Simulation summary

Gd₂K₂Sb₂Se₉ (space group C2/m) by r2SCAN+rVV10 → energy above the convex hull 0.0 meV atom⁻¹, cohesive energy of the solid 3.89 eV per atom, ρ 5.36 g/cm3, ΔH_f (incl. SOC) -1.196 eV per atom
TiOCl3 (space group P21) by r2SCAN+rVV10 → occupation n_3d per Ti atom 2.1, occupied Ti 3d band center relative to the valence band maximum -2.88 eV, occupation n_2p per O atom 4.9, occupied O 2p band center relative to the valence band maximum -3.18 eV, occupation n_3p per Cl atom 5.1, occupied Cl 3p band center relative to the valence band maximum -1.68 eV
La-Ag-In compound La₆AgIn₂ (space group P6̄2m) by r²SCAN → E_form -0.36 eV per atom
AlCuIr₂Zn₂Zr₃ (space group Amm2) by r²SCAN → reflectivity (450 nm) 53 %, reflectivity (550 nm) 57 %, reflectivity (633 nm) 56 %, reflectivity (650 nm) 57 %